| Compound | Space group | System | Method | Remark | V/N [Å³ per atom] |
|---|---|---|---|---|---|
| In$_7$P$_4$As$_3$ | No. 160 | R3m atomic arrangement with 14% mixed pairs | PBEsol | - | 26.6 |
| Mg$_3$Ni$_2$PdGa$_3$ | No. 174 | uniaxial strain ∥ [11$\bar{2}$0]: -1% | optPBE-vdW | doubtful: it relaxed to a cell whose proportions differ from the given one's by over 8% | 15.8 |